| Formula | Symmetry | Method | DOS near EF (about ±0.4 eV) [states/eV per atom] |
|---|---|---|---|
| molybdenum diphosphide | Cmc2_1, No. 36 | HSE12s | 0.128 |
| Co6HfZr2Si6 | I4/mmm | DFT-PBEsol | 0.563 |